When the surface reaction SiN(C(CH3)(NCH3))(CH3)(ads) → Me-amd(ads) + Si(ads) on Cu(111) (Me-amd: N,N'-dimethylacetamidinate) is calculated with optB88-vdW//rev-vdW-DF2 (remark: not checked against measurements), the ΔE_r (each adsorbed species calculated separately) is 0.49 eV. We ran optB88-vdW//r²SCAN+rVV10 on the reaction Ru(tmm)(CO)3 → C7H5O3Ru* + H* (by C-H scission; Ru(tmm)(CO)3 = tricarbonyl(trimethylenemethane)ruthenium) at a full inhibitor layer of (dimethylamino)trimethylsilane (bound by SiMe3(NMe2) → SiC5H14N* + ½ H2; 1.9 per nm²) on clean Ru(0001) (A = 1.57 nm² per cell) (remark: not checked against measurements; the inhibitors move aside, over an unknown barrier) and found that its reaction energy from the separated reactants to the adsorbed products is -1.84 eV.